DFT results

Calculations on Ba₃HfTi₂O₉ (Pmm2) (-1.6% uniaxial strain along [010]) with DFT (r2SCAN) yield an electron effective mass of 0.92 m_e.